Relaxed structures from a DFT study of the aqueous cleavage of the Si-O bond of Si(OH)3-OSi(OSiH3)3 (a cluster model of SiO2) by water; 3 further explicit waters

They can include metastable forms and fragments. Learned potentials proposed many of the starting structures.

The reactants' complex (20 H, 11 O and 5 Si atoms, singlet), relaxed in B3LYP-D4 in a continuum of water:
36
pbc="F F F"
O -1.949 -0.943 -1.274
Si -1.571 -1.618 0.158
O -2.909 -1.68 1.094
O -0.942 -3.112 0.013
O -0.523 -0.665 0.979
Si -0.034 0.856 1.232
O 1.534 0.816 1.608
Si 2.917 1.697 1.824
O -0.214 1.743 -0.124
Si -1.413 2.558 -0.938
O -0.9 1.526 2.422
Si -2.155 1.333 3.48
O 2.696 -1.374 -0.4
O 0.032 -0.958 -3.105
O 1.055 -3.126 -1.807
O 1.838 0.713 -1.996
H -1.264 -0.919 -1.993
H -3.674 -2.189 0.789
H -0.207 -3.234 -0.643
H 2.874 2.358 3.149
H 4.058 0.759 1.758
H 3.026 2.718 0.756
H -1.319 2.196 -2.368
H -1.191 4.011 -0.767
H -2.733 2.18 -0.385
H -3.438 1.471 2.753
H -2.076 -0.005 4.112
H -2.037 2.391 4.507
H 2.247 -1.211 0.444
H 2.172 -2.083 -0.836
H 0.698 -0.278 -2.811
H -0.143 -0.789 -4.043
H 0.724 -2.471 -2.469
H 1.335 -3.909 -2.305
H 2.226 0.015 -1.413
H 1.258 1.223 -1.403

The products' complex (20 H, 11 O and 5 Si atoms, singlet), relaxed in B3LYP-D4 in a continuum of water:
36
pbc="F F F"
O 2.732 -3.362 0.867
Si 1.778 -2.126 0.382
O 2.375 -0.848 1.204
O 0.234 -2.507 0.769
O 0.663 1.184 0.541
Si -0.842 0.868 1.074
O -1.506 -0.356 0.207
Si -2.876 -0.612 -0.707
O -1.818 2.15 0.943
Si -2.081 3.717 0.5
O -0.703 0.411 2.613
Si -0.767 -0.757 3.777
O 0.994 1.532 -2.044
O 3.367 0.104 -2.184
O -0.208 -0.762 -2.777
O 1.824 -1.858 -1.234
H 2.586 -4.244 0.496
H 1.905 0.001 1.035
H -0.47 -1.893 0.479
H -2.969 0.402 -1.78
H -2.779 -1.976 -1.264
H -4.063 -0.507 0.175
H -2.411 4.505 1.709
H -3.216 3.75 -0.45
H -0.863 4.263 -0.145
H -1.249 -0.122 5.024
H 0.586 -1.317 3.988
H -1.703 -1.828 3.362
H 0.682 2.346 -2.468
H 0.466 0.782 -2.43
H 2.65 0.778 -2.166
H 4.028 0.419 -1.548
H 0.435 -1.285 -2.245
H -0.062 -1.043 -3.693
H 2.487 -1.192 -1.574
H 0.792 1.385 -0.434

An intermediate (20 H, 11 O and 5 Si atoms, singlet), relaxed in B3LYP-D4 in a continuum of water:
36
pbc="F F F"
O -0.743 1.811 -1.359
Si -0.005 1.561 0.127
O 0.133 2.879 1.132
O 0.924 0.221 0.32
O -1.379 0.88 0.898
Si -1.632 -0.607 1.46
O -1.459 -1.749 0.31
Si -0.357 -2.508 -0.65
O -3.17 -0.71 1.984
Si -4.523 -1.627 1.77
O -0.666 -0.951 2.723
Si 0.849 -0.755 3.339
O 2.649 1.213 -2.855
O 1.61 2.438 -0.735
O 3.387 -0.328 -0.685
O 0.167 0.652 -3.693
H -1.68 1.562 -1.34
H -0.55 2.894 1.818
H 1.848 0.124 -0.011
H -0.979 -3.784 -1.081
H -0.056 -1.698 -1.851
H 0.887 -2.804 0.094
H -5.001 -1.514 0.371
H -4.232 -3.049 2.075
H -5.559 -1.118 2.697
H 0.799 -1.239 4.741
H 1.838 -1.562 2.59
H 1.242 0.672 3.336
H 3.165 1.724 -3.496
H 1.803 0.95 -3.308
H 2.004 2.038 -1.564
H 1.485 3.383 -0.915
H 4.135 0.083 -0.226
H 3.3 0.169 -1.529
H -0.028 -0.295 -3.626
H -0.205 1.045 -2.866

An intermediate (20 H, 11 O and 5 Si atoms, singlet), relaxed in B3LYP-D4 in a continuum of water:
36
pbc="F F F"
O -2.893 -2.281 1.337
Si -1.919 -1.144 0.437
O -0.718 -2.266 0.053
O -3.182 -0.841 -0.635
O -0.922 0.098 -0.4
Si 0.632 0.037 -0.799
O 1.592 -0.348 0.482
Si 2.092 -1.715 1.278
O 1.076 1.532 -1.257
Si 2.306 2.505 -1.747
O 0.96 -0.975 -2.029
Si 0.421 -2.342 -2.778
O 1.623 1.942 2.158
O -1.758 2.677 -0.281
O -1.722 -0.234 1.874
O -0.953 2.143 2.115
H -3.436 -2.854 0.781
H -0.87 -3.146 0.421
H -2.929 -0.238 -1.348
H 3.414 -1.386 1.862
H 1.157 -2.053 2.374
H 2.236 -2.849 0.341
H 3.198 2.802 -0.599
H 3.09 1.842 -2.818
H 1.719 3.763 -2.259
H 0.86 -3.561 -2.064
H 1.036 -2.34 -4.128
H -1.052 -2.327 -2.927
H 1.771 1.185 1.553
H 2.119 2.682 1.774
H -2.725 2.748 -0.318
H -1.552 1.727 -0.481
H -1.256 1.143 2.06
H -2.226 -0.587 2.622
H -1.255 2.522 1.218
H 0.068 2.137 2.129

An intermediate (20 H, 11 O and 5 Si atoms, singlet), relaxed in B3LYP-D4 in a continuum of water:
36
pbc="F F F"
O -0.283 -2.835 -0.787
Si -0.626 -2.023 0.628
O -1.18 -3.346 1.566
O 0.653 -1.555 1.595
O -0.054 -0.439 -0.401
Si 1.037 0.729 0.034
O 2.538 0.127 0.053
Si 3.504 -1.108 0.573
O 0.633 1.405 1.441
Si 0.348 1.179 3.051
O 0.948 1.872 -1.106
Si 1.453 2.43 -2.572
O -2.644 1.462 0.513
O -2.606 1.994 -2.148
O -1.081 -0.138 -2.691
O -2.083 -1.206 0.736
H -0.55 -3.766 -0.767
H -0.549 -4.064 1.712
H 0.758 -2.061 2.412
H 3.06 -2.4 0.006
H 4.865 -0.8 0.071
H 3.538 -1.17 2.051
H 1.482 0.472 3.687
H -0.909 0.432 3.266
H 0.22 2.531 3.644
H 0.287 3.021 -3.267
H 2.49 3.467 -2.362
H 2.015 1.318 -3.374
H -3.516 1.573 0.919
H -2.635 1.872 -1.163
H -2.09 2.802 -2.291
H -1.65 -0.881 -2.946
H -1.687 0.647 -2.577
H -0.491 -0.351 -1.338
H -2.759 -1.692 1.231
H -2.437 0.5 0.603
